- gaseous Mg(OAc)2, name: bis(acetato)magnesium: binary-encounter-Bethe (BEB) theory on G0W0 levels//ωB97X-D3(BJ) (remark: not checked against measurements) electron impact energy at maximum σ_ion 86 eV
- gaseous SH(OiPr), name: hydrido(isopropoxo)sulfur: binary-encounter-Bethe (BEB) theory on G0W0 levels//ωB97X-D3(BJ) (remark: not checked against measurements) electron impact energy at maximum σ_ion 74 eV
- gaseous Al(CF3)Cl2, name: dichloro(trifluoromethyl)aluminium: binary-encounter-Bethe (BEB) theory on G0W0 levels//ωB97X-D3(BJ) (remark: not checked against measurements) electron impact energy at maximum σ_ion 85 eV
- gaseous Si(NH3), name: amminesilicon: binary-encounter-Bethe (BEB) theory on G0W0 levels//ωB97X-D3(BJ) (remark: not checked against measurements) electron impact energy at maximum σ_ion 50 eV
- gaseous CClBrI, name: bromochloroiodomethyl radical: binary-encounter-Bethe (BEB) theory on G0W0 levels//ωB97X-D3(BJ) (remark: not checked against measurements) electron impact energy at maximum σ_ion 62 eV
- gaseous AlO(OH), name: hydroxooxoaluminium: binary-encounter-Bethe (BEB) theory on G0W0 levels//ωB97X-D3(BJ) (remark: not checked against measurements) electron impact energy at maximum σ_ion 80 eV
- gaseous BH2(AsH3), name: (arsine)dihydridoboron: binary-encounter-Bethe (BEB) theory on G0W0 levels//ωB97X-D3(BJ) (remark: not checked against measurements) electron impact energy at maximum σ_ion 58 eV
- gaseous (CF3)2CO, name: hexafluoroacetone: binary-encounter-Bethe (BEB) theory on G0W0 levels//ωB97X-D3(BJ) (remark: not checked against measurements) electron impact energy at maximum σ_ion 118 eV
- gaseous Sb(vinyl)2, name: divinylantimony: binary-encounter-Bethe (BEB) theory on G0W0 levels//ωB97X-D3(BJ) (remark: not checked against measurements) electron impact energy at maximum σ_ion 63 eV
- gaseous CF3OH, name: trifluoromethanol: binary-encounter-Bethe (BEB) theory on G0W0 levels//ωB97X-D3(BJ) (remark: not checked against measurements) electron impact energy at maximum σ_ion 116 eV
- gaseous CBr2I, name: dibromoiodomethyl radical: binary-encounter-Bethe (BEB) theory on G0W0 levels//ωB97X-D3(BJ) (remark: not checked against measurements) electron impact energy at maximum σ_ion 60 eV
- gaseous AlH2(NEtMe), name: (ethylmethylamido)dihydridoaluminium: binary-encounter-Bethe (BEB) theory on G0W0 levels//ωB97X-D3(BJ) (remark: not checked against measurements) electron impact energy at maximum σ_ion 69 eV
- gaseous SnF(NH2)3, name: triamidofluorotin: binary-encounter-Bethe (BEB) theory on G0W0 levels//ωB97X-D3(BJ) (remark: not checked against measurements) electron impact energy at maximum σ_ion 81 eV
- gaseous SiH2(OtBu), name: (tert-butoxo)dihydridosilicon: binary-encounter-Bethe (BEB) theory on G0W0 levels//ωB97X-D3(BJ) (remark: not checked against measurements) electron impact energy at maximum σ_ion 72 eV
- gaseous Zn(allyl)Cl, name: (allyl)chlorozinc: binary-encounter-Bethe (BEB) theory on G0W0 levels//ωB97X-D3(BJ) (remark: not checked against measurements) electron impact energy at maximum σ_ion 76 eV
- gaseous CH2(SiH3)2, name: 1,3-disilapropane: binary-encounter-Bethe (BEB) theory on G0W0 levels//ωB97X-D3(BJ) (remark: not checked against measurements) electron impact energy at maximum σ_ion 62 eV
- gaseous SiEt(NMe2)3, name: tris(dimethylamino)(ethyl)silane: binary-encounter-Bethe (BEB) theory on G0W0 levels//ωB97X-D3(BJ) (remark: not checked against measurements) electron impact energy at maximum σ_ion 72 eV
- gaseous SBr2, name: sulfur dibromide: binary-encounter-Bethe (BEB) theory on G0W0 levels//ωB97X-D3(BJ) (remark: not checked against measurements) electron impact energy at maximum σ_ion 60 eV